First-principles data

## YAu2Si2 (I4/mmm)
PBEsol results
D(E) averaged from about 0.2 eV below to about 0.2 eV above EF: 0.236 states/eV per atom
isotropically averaged Drude plasma energy: 5.005 eV
ab-plane unscreened plasma frequency: 4.983 eV
bare c-axis plasma frequency ωp,c: 5.048 eV
direction-averaged ρλ: 16.43 10⁻¹⁶ Ω m²
in-plane ρλ product: 17.70 10⁻¹⁶ Ω m²

## WMoRuNi (Pmm2, no. 25)
SG4 results
D(E) averaged from about 0.2 eV below to about 0.2 eV above EF: 0.939 states/eV per atom
⟨vF⟩: 3.435 10⁵ m/s
isotropically averaged Drude plasma energy: 5.331 eV
direction-averaged ρλ: 7.507 10⁻¹⁶ Ω m²

## Pt3TeSe5 (R3, no. 146)
MGGAC results
D(E) averaged from about 0.2 eV below to about 0.2 eV above EF: 0.133 states/eV per atom

## TiTaNbRu3 (P3m1)
r2SCAN+SOC results
D(E) averaged from about 0.2 eV below to about 0.2 eV above EF: 1.147 states/eV per atom